Computed values

[r2SCAN ΔSCF] diamond cubic Si (No. 227), Se_Si–Bi_Si pair, charge +1, atom: Si with 3 Si at 2.35 Å and 1 Se at 2.41 Å, 2.4 Å from the defect (remark: such values missed their lab check; one k-point can split like atoms by about 0.3 eV; the frozen core may make Si's shifts 10 to 20% too large): Si 2p core-electron binding energy shift (ΔCEBE) relative to the pristine lattice = 0.98 eV, initial-state Si 2p binding-energy shift with respect to the pristine crystal = 1.06 eV, core-hole screening component of the silicon 2p XPS chemical shift vs. the defect-free crystal = -0.08 eV
[optB88-vdW//rev-vdW-DF2] conversion of adsorbed CH2C and adsorbed oxygen into adsorbed CHC and adsorbed OH on Rh(100) (remark: the same calculation in rev-vdW-DF2 missed its lab check): activation barrier from reactants adsorbed at infinite separation = 0.96 eV
[r2SCAN meta-GGA] amorphous In-Ga-Zn oxide (In:Ga:Zn = 1:1:4), O atom (bonded to 1 Ga and 3 Zn; 3.09 Å from the defect) at an O vacancy holding two H (charge +2; as one H on metal and a hydroxyl; the missing O was bonded to 1 In, 1 Ga and 2 Zn; nearest metals Ga at 1.9 Å, Zn at 2.0 Å, In at 2.6 Å, Ga at 3.3 Å and Zn at 3.5 Å) (remark: such values missed their lab check; a learned potential made the glass; the structure isn't a minimum in HSE06): C_Q (e²qQ/h) of ¹⁷O = 3.13 MHz, quadrupolar asymmetry parameter η_Q = 0.59
[r2SCAN meta-GGA] Ti2N (P42/mnm), interstitial He, another low site, He next to 4 Ti and 4 N, 1.93 Å from the nearest ideal Ti site: nearest He–Ti separation = 2.06 angstrom, nearest He–N separation = 2.56 angstrom